{"compound": "SiO₂ (amorphous, free surface OH: 1.4 nm⁻²)", "system": "etch step (*O)3Si(OH) + HF(g) → (*O)2SiF(OH) + *OH (HF breaking the Si-O back bond, with a neighbouring group of the surface as the proton's relay), at the Si that starts bonded to O at 1.62, O at 1.64, O at 1.64 and O at 1.66 Å, whose 1.64 Å bond breaks, 1.45 nm² cell", "method": "r2SCAN+rVV10", "remark": "this method missed its lab check on barriers; one patch of a glass that a learned potential made; one site of one small amorphous model; other bonds change too; the surface is metastable, as it has a lower form", "activation barrier relative to the adsorbed reactants [eV]": 1.53, "TS energy relative to isolated reactants [eV]": 0.88, "reverse barrier [eV]": 2.01}